crystal; space group; system; functional; remark; result
Mg2In9Ga; P4/mmm; -; HSE06; -; near-Fermi-level density of states (DOS, window half-width ≈ 0.4 eV) 0.375 states/eV per atom
MoS3TeV; #187; -; r2SCAN; -; "near-Fermi-level density of states (DOS, window half-width ≈ 0.4 eV) 0.319 states/eV per atom; degree of spin polarisation around E_F -26.96 %; largest atomic spin magnetic moment 0.965 μB"
F6HgLiRb; #149; neutral point defect F_i, 27 atoms per supercell; PBEsol; -; near-Fermi-level density of states (DOS, window half-width ≈ 0.4 eV) 0.447 states/eV per atom
A15 Cr3Pt; -; point defect Mn_Pt, 1-in-8 replacement; HISS; doubtful: the cells may differ in a second way, such as a distortion that only some of them made, so their differences needn't come from the stated change; near-Fermi-level density of states (DOS, window half-width ≈ 0.4 eV) 0.633 states/eV per atom
GaPd9Sn2; #107; -; r2SCAN; -; near-Fermi-level density of states (DOS, window half-width ≈ 0.4 eV) 0.378 states/eV per atom
Al2Y3; #127; neutral point defect v_Y (4-fold site), 30 atoms per supercell; mBEEF; -; near-Fermi-level density of states (DOS, window half-width ≈ 0.4 eV) 0.975 states/eV per atom
AuPt3; #166; -; r2SCAN+SOC; -; near-Fermi-level density of states (DOS, window half-width ≈ 0.4 eV) 1.028 states/eV per atom
TeTi2; #139; -; r2SCAN+SOC; -; near-Fermi-level density of states (DOS, window half-width ≈ 0.4 eV) 0.806 states/eV per atom
AgSnZnZr; #47; point defect Cd_Sn, 1-in-8 replacement; HSE06; -; near-Fermi-level density of states (DOS, window half-width ≈ 0.4 eV) 0.315 states/eV per atom
FeSb2Zr6; #157; point defect Sc_Zr (14-fold site), 1-in-18 replacement; HSE06; -; near-Fermi-level density of states (DOS, window half-width ≈ 0.4 eV) 0.626 states/eV per atom
Mo15Ta; #221; point defect Nb_Mo (site 2 of 4), 1-in-30 replacement; r2SCAN; -; near-Fermi-level density of states (DOS, window half-width ≈ 0.4 eV) 0.523 states/eV per atom
AsPd5Zr; #123; -; PBEsol; -; near-Fermi-level density of states (DOS, window half-width ≈ 0.4 eV) 0.367 states/eV per atom
Ba2SrTaO6; P21/c; K substituting for Sr, 1 in 4; r2SCAN; -; near-Fermi-level density of states (DOS, window half-width ≈ 0.4 eV) 1.045 states/eV per atom
Ca2Au3InGa4; P-4m2; Cd substituting for Ga (site 1 of 3), 12.5% Cd; HSE06; -; near-Fermi-level density of states (DOS, window half-width ≈ 0.4 eV) 0.354 states/eV per atom
OZr3; #182; point defect F_O, 1-in-6 replacement; vdW-DF2; -; near-Fermi-level density of states (DOS, window half-width ≈ 0.4 eV) 0.746 states/eV per atom
Ag5Pt3; #166; -; r2SCAN; -; near-Fermi-level density of states (DOS, window half-width ≈ 0.4 eV) 0.379 states/eV per atom
Sc4GeCBi; P21/m; Au substituting for Bi, 1 in 4; PBEsol; -; near-Fermi-level density of states (DOS, window half-width ≈ 0.4 eV) 0.478 states/eV per atom
Cu4GePbS4Se2; #8; -; PBEsol; -; "near-Fermi-level density of states (DOS, window half-width ≈ 0.4 eV) 0.337 states/eV per atom; mixing energy relative to Cu2GeS2Se and Cu2PbS2Se in the Imm2 structure 12.35 meV per atom"
Ir2PbSn; #38; -; optB86b-vdW; -; near-Fermi-level density of states (DOS, window half-width ≈ 0.4 eV) 0.481 states/eV per atom
Sc2Pd2Pb; P4/mbm; In substituting for Pb, 1 in 6; PBEsol; -; near-Fermi-level density of states (DOS, window half-width ≈ 0.4 eV) 0.552 states/eV per atom
InPd6Sb; #123; neutral point defect In_Sb, 32 atoms per supercell; PBEsol; -; near-Fermi-level density of states (DOS, window half-width ≈ 0.4 eV) 0.585 states/eV per atom
Pd4Sc2YZn; #166; point defect Ga_Zn, 1-in-4 replacement; r2SCAN; -; near-Fermi-level density of states (DOS, window half-width ≈ 0.4 eV) 0.594 states/eV per atom
Hf3N6NbSc2; #12; neutral point defect Sc_Hf (site 2 of 2), 36 atoms per supercell; vdW-DF2; -; near-Fermi-level density of states (DOS, window half-width ≈ 0.4 eV) 0.271 states/eV per atom
O8TiVW2; #10; neutral point defect Va_O (next to 2 Ti and 1 W), 24 atoms per supercell; OFR2; not the ground state; "near-Fermi-level density of states (DOS, window half-width ≈ 0.4 eV) 0.444 states/eV per atom; degree of spin polarisation around E_F 29.60 %; cell spin magnetic moment 7.776 μB; largest atomic spin magnetic moment 1.953 μB"
Hf5N6Nb; #187; -; r2SCAN; -; near-Fermi-level density of states (DOS, window half-width ≈ 0.4 eV) 0.252 states/eV per atom
HfN6Ti4Zr; #156; point defect F_N (site 2 of 6), 1-in-24 replacement; PBEsol; -; near-Fermi-level density of states (DOS, window half-width ≈ 0.4 eV) 0.399 states/eV per atom
Y2CuSe; P21/m; -; r2SCAN; -; near-Fermi-level density of states (DOS, window half-width ≈ 0.4 eV) 0.606 states/eV per atom
NiPt3Se8; #166; -; optB86b-vdW; -; near-Fermi-level density of states (DOS, window half-width ≈ 0.4 eV) 0.261 states/eV per atom
Hf3Zr3PdSb2; P31m; neutral Pd-on-Zr antisite, 27-atom cell; r2SCAN; -; near-Fermi-level density of states (DOS, window half-width ≈ 0.4 eV) 0.692 states/eV per atom
As3Cs2Mo3; #187; point defect Al_As (site 2 of 2), 1-in-12 replacement; AM05; -; near-Fermi-level density of states (DOS, window half-width ≈ 0.4 eV) 0.567 states/eV per atom
Ge2NbV2Zr; #99; -; SCAN; -; near-Fermi-level density of states (DOS, window half-width ≈ 0.4 eV) 0.460 states/eV per atom
ScZn2; #194; point defect Cd_Zn (6-fold site), 1-in-24 replacement; r2SCAN+SOC; -; near-Fermi-level density of states (DOS, window half-width ≈ 0.4 eV) 0.753 states/eV per atom